Simulation summary

formula & symmetry & case & theory & remark & ω$_{max}$(Γ) [cm⁻¹] \\
\hline
ordered W$_{0.5}$Mo$_{0.5}$S$_{1.5}$Se$_{0.5}$ & P3m1, #156 & +3.6% uniaxial deformation along [0001], cell otherwise fixed & rev-vdW-DF2 & without LO-TO splitting & 453 \\